First-principles data

Q: What does HSE06 give for a vacant Si site near the interface between a pseudomorphic Si₀.₅Ge₀.₅ layer and its Si(001) substrate (d_int = 3.5 Å in Si₀.₅Ge₀.₅ (interface #1), 1NN shell: 2 Ge, 2 Si) (remark: one site in one model; this method missed its lab check; includes rebonding)?
A: The vertical transition level relative to the valence band maximum of Si₀.₅Ge₀.₅, q = -1 → -2 is 0.77 eV, the relaxation energy after the vertical transition from charge -1 to -2 is 0.26 eV, the vertical transition level relative to the valence band maximum of Si₀.₅Ge₀.₅, q = -2 → -1 is 0.21 eV, the relaxation energy after the vertical transition from charge -2 to -1 is 0.30 eV and the mass-weighted structural difference between the equilibrium geometries in charge states -1 and -2 is 9.8 amu^½ Å.